[r2SCAN meta-GGA] Mn2SnF6 (P-31m), (11-20) surface, 11.1 Å film: largest local magnetic moment (spin contribution) = 4.386 μ_B
[HSE06 hybrid DFT] ThCr2Si2-type RbCo2Se2(101), 11.0 Å slab: largest local magnetic moment (spin contribution) = 2.375 μ_B